Calculations on a neutral lead monovacancy in PbPd₂As₂ (#129) (30-atom cell) with PBE yield a mean radial displacement of the defect's first coordination shell (positive outward) of -0.021 Å and a largest host-atom relaxation distance of 0.096 Å. Calculations on the (0 1 0) Pb₅S₃Se₂ surface (#71) (12.2 Å film) with PBE yield an electron affinity (EA) of 3.33 eV. Calculations on a sheet of GeBi₂Te₄ (#166) (2 layers) with rev-vdW-DF2 yield an average nearest-neighbor distance of 3.041 Å, a height difference Δz between the highest and lowest atoms of 24.88 Å and an average spacing between adjacent layers of 13.85 Å. With PBE, we obtain for the (0 1 0) InGaN₂ surface (#26) (11.7 Å film) an ionisation energy of 5.11 eV. Calculations on the (0 1 0) SnGeO₄ surface (#65) (13.1 Å film) with PBEsol yield a computed direct gap Eg,dir of 1.035 eV. Calculations on a sheet of copper monoselenide (#129) (3 layers) with LDA yield a density of states within about 0.2 eV of the Fermi energy of 0.720 states/eV per atom. Calculations on the (1 1 0) ZrTiN₂ surface (#123) (8.8 Å film) with LDA (VWN) yield a density of states within about 0.2 eV of the Fermi energy of 0.463 states/eV per atom. Calculations on a mercury-for-aluminum substitution (site 1 of 2) in Sc₃GaAl₂N₆ (#1) (1 in 4) with MACE-MPA-0+D3(BJ) (machine-learned potential) yield a substitution energy of 5.70 eV. Calculations on the (110) surface of rock-salt SrS (Fm-3m) (12.8 Å film) with LDA yield a specific surface energy of 1.09 J m⁻². Calculations on a sheet of Bi₃SbTe₆ (#8) (1 layer) with HSE06 yield an electron affinity (EA) of 4.18 eV. With r2SCAN, we obtain for the (0 0 1) Zr₂N surface (#136) (6.6 Å film) a work function Φ of 3.03 eV. Calculations on the (112̄0) GeSi₂ surface (#156) (7.9 Å film, hydrogen-capped) with PBEsol yield an electron affinity (EA) of 3.39 eV.